PET-OMAD-S (machine-learned potential) run on Pb2TeS (P4/mmm, #123), [110]–[001] shear strain: +3.6% finished: lowest zone-center optical phonon frequency (negative if imaginary) = -81.03 cm^-1
SevenNet-l3i5 (machine-learned potential) run on FeCo3Si4 (R3, #146) finished: lowest zone-center optical phonon frequency (negative if imaginary) = 166.3 cm^-1